DFT results

rev-vdW-DF2//r2SCAN+rVV10 run on SiOCH, modeled as methylated amorphous SiO2 with 2.8 Si-CH3 and 1.4 OH per nm², reaction O-[C3H9Si]* + Cu(hfac)2 → O-Cu(hfac)* + [C3H9Si]hfac (Cu(hfac)2 = bis(hexafluoroacetylacetonato)copper) at a full inhibitor layer of (dimethylamino)trimethylsilane (bound by SiMe3(NMe2) + H* → SiC3H9* + C2H7N; 0.7 per nm²), 1.45 nm² cell (remark: not checked against measurements; one patch of a glass that a learned potential made; the slab may have a lower form) finished: E(adsorbed products) − E(separated reactants) = 0.38 eV, reaction energy to the fully separated products, referenced to the separated reactants = 1.22 eV